compound, method, remark, relative energy of the lower-edge step site (terrace = 0) [eV]
"single platinum adatom at the B-type step edge, with its triangular microfacet, on rhodium (111)", r2SCAN+rVV10, the slab's magnetism may be an artefact, -1.013
"single bismuth adatom at the B-type step edge, with its triangular microfacet, on gold (111)", r2SCAN+rVV10, -, -0.548
single Nb adatom at an A step (with a square microfacet) of Ag(111), r2SCAN+rVV10, "the adatom is metastable, as it's lower once it enters or rearranges the surface", -0.871
single Co adatom at a close-packed step of Pt(100), PBEsol, -, -0.189